WC run on TaNbFe2Co2Ga2 (space group P-4m2, tetragonal) finished: DOS near E_F (about ±0.4 eV) = 0.613 states/eV per atom, spin polarization near E_F = 54.32 %, largest local magnetic moment (spin contribution) = 0.571 μB, magnetocrystalline anisotropy per atom (positive favours an easy axis over an easy plane) = 0.000 meV per atom, magnetocrystalline anisotropy energy density (positive for an easy axis) = -0.004 MJ/m³
optB88-vdW run on ZnInGeAs3 (space group Cm, monoclinic), bismuth at the zinc position, 1 in 6 (remark: doubtful: it includes the strain energy of another functional's geometry) finished: ΔE_sub = 1.80 eV
PBEsol+DMFT run on MnZn2O3 (space group Cc, monoclinic) finished: largest long-lived d-shell local moment in the paramagnetic state = 4.814 μB, instantaneous d-shell moment (maximum over sites) = 4.832 μB
PET-MAD-S 1.6 (machine-learned potential) run on Cd7HgS4Se4 (space group P1, triclinic), neutral cadmium vacancy (site 2 of 7), 32-atom cell, from the pure elements finished: formation energy E_f = 3.86 eV
r2SCAN+D3(BJ) run on ZnCN2 (space group I-42d), (110) surface, 12.4 Å film finished: electron affinity = 2.79 eV
GGA-PBEsol run on Mg2AgAuIn2Te6 (space group P1) finished: enthalpy of mixing ΔH_mix from the Cm end members MgAgInTe3 and MgAuInTe3 = 0.748 meV per atom
r²SCAN run on Ge3Si (space group I-42d, tetragonal) finished: average volume per atom = 22.0 A^3/atom
HSE run on ScOBr, neutral O vacancy in a sheet, 24-atom cell finished: electron affinity = 3.51 eV
r²SCAN run on AcAt3 (0001) (space group P6_3/m, hexagonal), 7.4 Å film finished: electron affinity = 3.32 eV
GGA-PBEsol run on CsCdAs (space group P4/nmm, tetragonal) (remark: without LO-TO splitting) finished: ω_max(Γ) = 168 cm⁻¹
HSE06+D3 run on TeP2O6F2 (space group P-3, trigonal), two-dimensional crystal, 1 layer finished: calculated E_g = 5.36 eV
revTPSS run on RhPtSi (space group F-43m, cubic), neutral platinum on the rhodium site, 48-atom cell, from the pure elements (remark: doubtful: it includes the strain energy of another functional's geometry) finished: formation energy E_f = -0.06 eV
TASK run on PbMn2Br6 (space group C2/m, monoclinic), two-dimensional crystal, 1 layer (remark: doubtful) finished: m_e* = 2.62 m0
GGA-PBEsol run on ThSi2-type uranium disilicide (100), 5.8 Å film finished: DOS near E_F (about ±0.2 eV) = 2.408 states/eV per atom
r2SCAN+rVV10 run on AgCuSnTe3 (space group P21/m), neutral Te-on-Sn antisite, 24-atom cell, from the pure elements (remark: doubtful: it includes the strain energy of another functional's geometry) finished: formation energy E_f = 0.55 eV
OFR2 run on Mg4Ag3Ge (space group R-3m, rhombohedral), neutral magnesium vacancy (14-fold site), 32-atom cell, from the pure elements (remark: doubtful: it includes the strain energy of another functional's geometry) finished: formation energy E_f = 1.24 eV
r2SCAN+SOC run on trigonal BaSi2 (space group P-3m1), neutral Ba vacancy, 27-atom cell finished: DOS near E_F (about ±0.4 eV) = 0.353 states/eV per atom
DFT-LDA run on Cs2KRbTeSe5 (space group Cm, monoclinic) finished: m_e* = 0.55 m0
HSE run on Y4InSnC2 (11-20) (space group P-6m2, hexagonal), 7.1 Å film finished: calculated E_g = 0.00 eV
PET-MAD-S 1.6 (machine-learned potential) run on Ta8Pt (space group Fmmm) finished: lowest zone-center optical phonon frequency (negative if imaginary) = 70.54 cm⁻¹
HSE run on Ag5Cu4 (010) (space group Fmm2, orthorhombic), 11.8 Å film finished: work function = 4.16 eV
GGA-PBEsol run on ZrAl2Si (space group I4/mmm, tetragonal) finished: E_f = -0.52 eV per atom
r2SCAN+rVV10 run on LiMnSb (space group P4/nmm) finished: largest local magnetic moment (spin contribution) = 4.323 μB
r²SCAN run on AgCuHgSiS4 (space group I-4), Sb substituting for S, 1 in 16 (remark: doubtful) finished: total magnetic moment per cell = 0.333 μB, largest local magnetic moment (spin contribution) = 0.066 μB